Within r2SCAN+U, Zn₂CoTeO₆ (#15) is found to have a gravimetric heat capacity at constant volume (298 K) of 0.457 J g⁻¹ K⁻¹. Within DFT-r2SCAN, perovskite KMgF3 (Pm-3m) is found to have a gravimetric heat capacity at constant volume (298 K) of 0.888 J g⁻¹ K⁻¹. Within DFT-r2SCAN, matlockite-type barium hydride chloride is found to have a gravimetric heat capacity at constant volume (298 K) of 0.328 J g⁻¹ K⁻¹. Within r2SCAN+rVV10, BaMgSbF (#129) is found to have a gravimetric heat capacity at constant volume (298 K) of 0.311 J g⁻¹ K⁻¹.